First-principles data

With r²SCAN, we obtain for La2NiZn (Amm2) a mass density of 6.525 g/cm³, a mean nearest-neighbour (NN) spacing of 2.786 angstrom, a unit-cell edge length a of 4.560 angstrom, a b of 3.926 angstrom, a unit-cell edge length c of 11.42 angstrom and a La-site bond length averaged over the 7 nearest neighbours of 3.136 angstrom. Calculations on B2Cu2STe3 (C2, no. 5) with optPBE-vdW yield a Debye characteristic temperature from elastic data of 318.5 K. Calculations on ZrMoGe2Si2 (C2/m) with PBEsol yield a D(E) averaged from about 0.2 eV below to about 0.2 eV above EF of 0.316 states/eV per atom, a G_VRH of 110.6 GPa, a Young's modulus (Voigt–Reuss–Hill average) of 266.0 GPa, a polarization-averaged intraband plasma energy of 4.737 eV, a mean ρ0 × λ over crystal directions of 15.27 10⁻¹⁶ Ω m² and a ν_VRH of 0.202. Calculations on Al6CaPd (P4/mmm, no. 123) with HISS yield a bulk elastic modulus of 82 GPa. Calculations on Cl2Cs2F4Pt (I4/mmm, no. 139) (+1% uniaxial strain along [001]) with HSE06 yield a calculated smallest direct gap of 3.613 eV. Calculations on AgAlS2 (P3m1, no. 156) with RPA@r²SCAN yield an E_f of -0.97 eV per atom. Calculations on NbRuBi (F-43m) with HSE06 yield an effective mass of electrons of 0.32 m_0. Calculations on MgGa2GeN4 (I-42m) with r²SCAN yield an effective mass of electrons of 0.20 m_0. With r²SCAN, we obtain for Ge3Sn (P-4m2, no. 115) a calculated band gap of 0.00 eV. Calculations on BiInSb2Se6 (Cm, no. 8) with optB86b-vdW (remark: doubtful: it includes the strain energy of another functional's geometry) yield an E_f of -0.35 eV per atom. With r²SCAN+rVV10, we obtain for AgPt3 (Pmmm) (remark: doubtful: it includes the strain energy of another functional's geometry) an E_f of 0.02 eV per atom. With LDA, we obtain for Pt2RhZn (Cmmm, no. 65) (-4.5% biaxial strain in the (001) plane) a wavenumber of the lowest-lying optical phonon at the Brillouin zone centre (negative if imaginary) of 73.54 cm-1. Calculations on AsClTe (P63mc, no. 186) (+1.2% uniaxial strain along [1-100]) with PET-MAD-S 1.6+D3(BJ) (machine-learned potential) yield a wavenumber of the lowest-lying optical phonon at the Brillouin zone centre (negative if imaginary) of 27.21 cm-1. Calculations on AsHgSbSn (I212121, no. 24) (on the lattice of CdSnAsSb) with vdW-DF-cx yield a D(E) averaged from about 0.2 eV below to about 0.2 eV above EF of 0.062 states/eV per atom. Calculations on Pb3Sn2SeTe4 (R3m) with r²SCAN0 yield a calculated smallest direct gap of 1.165 eV. Calculations on Ba6GeO8 (Fm-3m) with r²SCAN yield a calculated band gap of 1.07 eV.